compound & symmetry & method & E(lowest collinear) − E(noncollinear) [meV per magnetic atom] & stabilisation energy of non-collinear magnetic order at fixed crystal structure [meV per magnetic atom] & noncoplanar energy gain ΔE vs. the lowest collinear or coplanar spin arrangement [meV per magnetic atom] & E(trial's own order) − E(lowest order found, collinear or not) [meV per magnetic atom] & net magnetization per magnetic atom after relaxation of the spin directions [μB] & net magnetization μ₀M with unconstrained spin directions [T] \\
\hline
MnPdAs & P-62m & DFT-r2SCAN & 0.0 & 0.0 & 0.0 & 0.0 & 4.07 & 0.98 \\